Simulation summary

Crystal; Space group; System; Theory; Remark; Density of states within about 0.2 eV of the Fermi energy [states/eV per atom]
LaY2In6; P6/mmm; -; DFT (PBEsol); doubtful; 0.448
Pd2AgGa; P4/mmm, tetragonal; (110) surface, 6.2 Å film; DFT (r2SCAN); doubtful; 0.266